Computed values

Task: estimate the sX-LDA result for ordered Mg0.5Cd0.25Zn0.25O in R3m.
Answer: theoretical energy gap 3.1 eV

Task: estimate the r2SCAN result for anatase-type SnO2 in I41/amd (remark: doubtful: two programs disagree under PBEsol).
Answer: theoretical energy gap 2.3 eV
When SnO2 (rutile, P42/mnm) is measured, the band gap is 3.7 eV (0 K).

Task: estimate the SCAN+rVV10 result for the Sr-Cu-Pd-Al compound Sr2CuPdAl6 in Amm2.
Answer: theoretical energy gap 0.0 eV

Q: What does HSE06 give for the gold aluminum sulfide AuAlS2 in I4/mcm (at the lattice parameters of InAlS2)?
A: The theoretical energy gap is 0.0 eV.

Q: What does PBEsol give for Pb6S2TeSe3 in Cm?
A: The theoretical energy gap is 0.3 eV.

Q: What does PBEsol give for the sodium lithium cadmium oxide NaLiCdO2 in P3m1?
A: The theoretical energy gap is 1.0 eV.

Task: estimate the HSE06+D3(BJ) result for 1T-NbSe2 in P-3m1 ([11-20]–[0001] shear strain: +5.4%).
Answer: theoretical energy gap 0.0 eV
Experiment gives unstrained NbSe2 (trigonal prismatic polymorph) a band gap of 0 eV (a metal, no gap).

Q: What does r2SCAN-L give for ordered Cs1.5K0.5Se in P-4m2?
A: The theoretical energy gap is 1.9 eV.